Computed values

compound	case	method	remark	σMT(E = 100 eV) [Å²]	σMT(E = 300 eV) [Å²]	σMT(E = 1000 eV) [Å²]	σMT(E = 3000 eV) [Å²]
isolated neutral O–Ga diatomic system	energies in the center-of-mass system, classical scattering by the repulsive branch of the lowest state identified	scalar-relativistic PBE0	not checked against measurements	2.34	1.34	0.635	0.287